Computed values

Calculations on Ti₅VC₃ (P31m, #157) with PET-OMAD-S (machine-learned potential) yield an E_form of -0.67 eV/atom. Calculations on CaMg₃C₆ (Pm, #6) with PBEsol yield a relative permittivity εr (electronic contribution, averaged over directions) of 5.920 and a directionally averaged long-wavelength refractive index of 2.433. With HSE06, we obtain for RbLiH2Cl4 (I422) a calculated band-gap energy of 6.02 eV. With rev-vdW-DF2, we obtain for TiAl (P2₁/m, #11) (remark: doubtful) an avg. Fermi velocity vF of 2.265 10⁵ m/s. Calculations on Pt₅Au (P4/mmm, #123) with optB88-vdW yield an E_form of 0.02 eV/atom. With PBEsol+D3(BJ), we obtain for In₂NP (Pmc2₁, #26) a mean atomic volume of 19.5 A^3/atom. With PBEsol, we obtain for CsY₂TlSe₄ (P-6m2, #187) a Debye temperature (elastic) of 214.0 K. Calculations on Na₂MgHgF₆ (R3, #146) (under uniaxial strain of +1% in the [1-100] direction) with HSEsol yield a calculated band-gap energy of 4.91 eV. Calculations on Ru₂NiAl₃ (P4/mmm, #123) with PBEsol yield a N(E) within ~0.2 eV of EF of 0.588 states/eV per atom, a ħω_p (directional average) of 5.392 eV, an ωp (basal plane) of 5.829 eV, a c-axis unscreened plasma energy of 4.389 eV, an orientationally averaged ρλ figure of merit of 9.589 10⁻¹⁶ Ω m² and a ρλ figure of merit for basal-plane transport of 8.041 10⁻¹⁶ Ω m². Calculations on Y₃Pd₂Zn (P4/mmm, #123) with PBEsol yield a bulk resistivity at room temperature of 26.8 micro-ohm cm. With PBEsol, we obtain for GeSi₄C₄Sn (I-4, #82) (under uniaxial strain of +0.75% in the [001] direction) a strain energy per atom of 0.507 meV/atom and an applied uniaxial stress (σ > 0 for tension) of 1.669 GPa. Calculations on LiLuC₂O₆ (R-3, #148) with r²SCAN yield a mean atomic volume of 10.4 A^3/atom. With LAK, we obtain for SnZn₃Se₂Te₂ (Amm2, #38) an E_form of -0.53 eV/atom. With GW (G0W0@HSE06), we obtain for TiRhAs (F-43m, #216) a calculated minimum direct band gap of 2.221 eV. Calculations on LaIr₂Ga₂ (I4/mmm, #139) with OFR2 yield a N(E) within ~0.2 eV of EF of 0.456 states/eV per atom. Calculations on Co₄NiPd₃Si₄ (I-42m, #121) (at the lattice parameters of Pt₄NiPd₃Si₄) with PBEsol yield a lowest zone-centre optic mode frequency (negative when imaginary) of 26.79 1/cm.